rhombohedral Y3Sc3InN7 (space group R3m) / DFT (PBE) (remark: doubtful) / harmonic mean of the directional hole effective masses 0.627 m₀
hexagonal WCrSe4 (space group P-6m2) / DFT (LDA) / harmonic mean of the directional hole effective masses 1.498 m₀
orthorhombic NaPBr4 (space group Cmcm), with the lattice vectors of NaBBr4 / PBE+D3(BJ) (remark: doubtful) / harmonic mean of the directional hole effective masses 2.357 m₀
Cs2AgSbCl6 double perovskite (space group Fm-3m), +1% biaxial strain in the (110) plane / DFT (LDA) / harmonic mean of the directional hole effective masses 0.342 m₀